Simulation summary

A Pb-on-As substitution (PbAs) in Zr₄C₂SbAs (space group P6̄m2) (1 in 4) was studied in PET-OMAD-S (machine-learned potential), where its energy of substitution equals 2.4 eV.
Within r2SCAN, neutral Pd on the Mn site (PdMn) in MnPd₂Ga (space group I4/mmm) (32-atom cell) is found to have an average outward displacement of the defect's nearest neighbors of 0.011 Å and a greatest distance moved by any host atom of 0.079 Å.
Within r2SCAN, an As-on-Se substitution (AsSe) (6-fold site) in ScAgSe₂ (space group R3m) (1 in 14) is found to have a unit-cell edge length a of 3.912 Å, a length of lattice vector c of 21.45 Å, an average bond length at the dopant site (6 nearest neighbors) of 2.628 Å and a change in average atomic volume of -0.364 %.
Within WC, a neutral Te-site vacancy (VTe) (site 2 of 2) in Y₈SiBi₃Te₄ (space group R3̄m) (32-atom cell) is found to have a density of states within about 0.4 eV of the Fermi energy of 0.408 states/eV per atom.
Within HSE06, a neutral N-site vacancy (VN) in Ba₄Zn₄N (space group I4/mmm) (36-atom cell, from the pure elements) (remark: doubtful: it includes the strain energy of another functional's geometry) is found to have a defect formation energy of 0.8 eV.
Y₄GaScN₆ (space group C2/m) was studied in PET-MAD-S 1.6 (machine-learned potential), where its bulk modulus equals 160 GPa.
Cd substituting for Al (site 6 of 8) in Al8AsSb7 (space group P3m1) (1 in 32) was studied in r2SCAN, where its unit-cell edge length a equals 4.313 Å, its length of lattice vector c equals 28.54 Å, its average bond length at the dopant site (4 nearest neighbors) equals 2.742 Å and its change in average atomic volume equals 0.404 %.
Within HSE06, Y₂RuNiGa₄ (space group Amm2) is found to have a density of states within about 0.4 eV of the Fermi energy of 0.464 states/eV per atom.
the (110) K₂MnH₆ surface (space group Fm3̄m) (11.4 Å film) was studied in PET-OMat-S (machine-learned potential), where its surface energy equals 0.2 J/m².
SmPdZn (space group P6̄2m) was studied in PBEsol, where its spin polarization near the Fermi level equals 89.18 % and its largest on-site spin moment equals 5.568 μB.
Within PET-OMat-S+D3(BJ) (machine-learned potential), the (112̄0) KCuTe surface (space group P6₃/mmc) (6.6 Å film) is found to have a surface energy of 0.5 J/m².
Au₂Ag₃Zn₆ (space group C2/m) was studied in HSE06 (remark: doubtful), where its density of states within about 0.4 eV of the Fermi energy equals 0.259 states/eV per atom.
Within HSE06, a neutral Zn-on-Pd antisite (site 3 of 3) in Ba2Pd4Zn3Ga (space group P-4m2) (30-atom cell) is found to have a density of states within about 0.4 eV of the Fermi energy of 0.392 states/eV per atom.
Within r2SCAN+SOC, In substituting for Sb in A15 V3Sb (space group Pm-3n) (1 in 8) (remark: doubtful: it includes the strain energy of another functional's geometry) is found to have an energy of substitution of 1.5 eV.
Within r2SCAN+D3(BJ), a Si-on-N substitution (SiN) (site 1 of 8) in ordered Sc₀.₅In₀.₅N (space group R3m) (1 in 24) (remark: doubtful: the cell isn't fully relaxed) is found to have a total magnetization of the cell of 0.833 μB and a largest on-site spin moment of 0.244 μB.
A neutral Se-on-Na antisite in NaPoSe2 (space group I41/amd) (32-atom cell) was studied in HSE06 (remark: doubtful), where its density of states within about 0.4 eV of the Fermi energy equals 0.186 states/eV per atom.
Within PBEsol, Ba4Ga (space group I4/m) is found to have a density of states within about 0.4 eV of the Fermi energy of 1.048 states/eV per atom.
Within HSE06, the (100) surface of TiIn2 (space group Cmmm) (4.2 Å film) is found to have an electron work function of 3.9 eV.
Within HSE06, the (001) surface of Ca2LaSbO6 (space group P21/c) (4.1 Å film) is found to have an E_vac − E_CBM of 1.7 eV.
The (001) surface of CrRu3 (space group Pmmn) (4.6 Å film) was studied in r2SCAN, where its mean distance to the closest neighbouring atom equals 2.484 Å, its geometric slab thickness excluding atomic radii equals 2.839 Å and its minimum interatomic distance equals 2.467 Å.
Within LDA, B substituting for C (site 1 of 4) in AgC6F5 (space group Cmcm) (4.17% B) (remark: doubtful: the moment doesn't fit the electron count, so bands are partly filled on this k-mesh) is found to have a total magnetization of the cell of 0.868 μB and a largest on-site spin moment of 0.149 μB.
Y₄CuIn (space group P2₁/m) was studied in r2SCAN+SOC, where its density of states within about 0.4 eV of the Fermi energy equals 0.870 states/eV per atom.
The (001) surface of Ni4Au2Sn7 (space group C2/m) (8.2 Å film) was studied in HSE06, where its electron work function equals 4.8 eV.
A neutral Al-site vacancy (VAl) (site 7 of 7) in InAl₇P₅As₃ (space group Cm) (32-atom cell) was studied in LDA, where its total magnetization of the cell equals 0.998 μB.